We ran r²SCAN ΔSCF on r²SCAN+rVV10 geometries on a Cl atom (in Cl4Ta; bonded to Ta) of the adsorbed product of the step TaCl5 → TaCl4* + Cl* on bare Rh(111) (coverage 1.01 per nm²) (remark: its lab check passed, but had no case like this; the product may have lower forms) and found that its Cl 2p3/2 core-level binding energy relative to EF (calibrated against one experimental peak) is 198.37 eV.
When a Cl atom (in CH3AlClO3; bonded to Al; accepting 2 H bonds from O) of the adsorbed product of the step O-AlMeCl* + O3 → O-AlCl(CH2-OOOH)* (earlier: AlMe2Cl monomer binds at O-H and loses Me as CH4) on hydroxylated α-Al2O3(0001), with 15.3 bridging OH per nm² (coverage 0.73 per nm²) is calculated with PBEsol ΔSCF on r²SCAN+rVV10 geometries (remark: its lab check passed, but had no case like this; the product may have lower forms), the Cl 2p3/2 BE (vs. E_vac of the adsorbate-free surface, one-point calibration to experiment) is 202.36 eV.